Calculated properties

Formula & Space group & Case & Theory & Remark & Result & experimental value \\
\hline
ZrHfSiO$_{6}$ & P3m1, #156 & - & SevenNet-0 (machine-learned potential) & - & lowest optical phonon frequency at Γ (imaginary shown as negative) -427.1 cm-1 & - \\
TaLiO$_{3}$ & Pnma, #62 & - & DFT-r2SCAN & - & enthalpy of formation -2.84 eV atom⁻¹ & TaLiO3 (hexagonal, R3c): formation enthalpy -1419.2 kJ/mol (298 K) \\
As$_{2}$Se$_{3}$ & - & two-dimensional crystal, cell parameters taken from As$_{2}$S$_{3}$ & rSCAN & - & ionization energy 5.18 eV & - \\
ZrGa2-type Al$_{2}$Ti & - & +2.4% [100] uniaxial strain & MEAM (force field) & - & lowest optical phonon frequency at Γ (imaginary shown as negative) 167.7 cm-1 & - \\
BiNaS$_{2}$ & P4/mmm, #123 & - & DFT-PBEsol & - & mean atomic volume 22.4 Å³/atom & - \\
TaNbP$_{2}$ & P$\bar{6}$m2, #187 & -2% [1$\bar{1}$00] uniaxial strain & optB88-vdW & - & density of states within about 0.2 eV of the Fermi energy 0.171 states/eV per atom; Fermi-surface average of v$_{F}$ 3.638 10⁵ m/s & - \\
CdMgTe$_{2}$ & I$\bar{4}$2d, #122 & - & rSCAN & - & calculated smallest direct gap 2.129 eV & - \\
Si$_{2}$SSe$_{3}$ & C2, #5 & - & LAK & - & hole effective mass m$_{h}$* harmonically averaged over directions 1.004 m0 & - \\
NiPt$_{2}$Fe & Cmmm, #65 & +2% isotropic strain within the (001) plane & DFT-PBEsol & - & cell parameter a 5.509 angstrom; unit cell dimension b 7.319 angstrom; unit-cell parameter c 2.659 angstrom; theoretical density 15.63 g cm⁻³; average nearest-neighbor distance 2.648 angstrom; shortest Fe nearest-neighbour distance 2.648 angstrom & unstrained NiPt2Fe (ferronickelplatinum, P4/mmm): density 15.39 g/cm³ \\
Ag$_{8}$YK & C2/m, #12 & -4.5% biaxial strain parallel to (001), zero out-of-plane strain & DFT-PBE & doubtful & energy difference ΔE with respect to the unstrained lattice 41.71 meV atom⁻¹ & - \\
GeS & - & two-dimensional crystal, both in-plane lattice constants changed by -0.5% & DFT-PBE & without LO-TO splitting & top zone-centre optical mode 333 cm-1 & - \\
AlYIn$_{2}$N$_{4}$ & Pm, #6 & - & GW (G₀W₀@PBE) & - & calculated smallest direct gap 1.262 eV & - \\